Calculated properties

With HSE06 ΔSCF on r2SCAN+rVV10 geometries, we obtain for a surface Si atom (bonded to 2 O and C; 1.8 Å below the adsorbate-free surface's top heavy atom) beside reacted atomic H (turned into CH4 (with CH3 from the slab, with no bond to the surface)) on amorphous SiO₂ surface with Si-CH₃ species at an areal density of 4.1 nm⁻² (adsorbed at a surface density of 0.69 × 10¹⁴ per cm²) (remark: its lab check passed, but had no case like this; one small patch, and a learned potential made the glass; other products may be lower) a core-level Si 2p3/2 binding energy (from the vacuum level of the adsorbate-free surface, calibrated to one measured line) of 106.93 eV and a core-level Si 2p3/2 binding-energy shift (relative to the substrate's own line) of -1.17 eV.
Calculations on a freestanding (101̄0)-oriented α-Al₂O₃ (corundum structure, R3̄c) film 12 cation layers thick (2 adsorbed H₂O per face per 62 Å² surface unit cell, indices based on a 4.8 × 4.8 × 13.0 Å unit cell) with PBEsol on r2SCAN+rVV10 geometries (remark: not checked against measurements; sensitive to the arrangement of H) yield a magnitude of the difference between its faces' vacuum levels of 0.00 eV.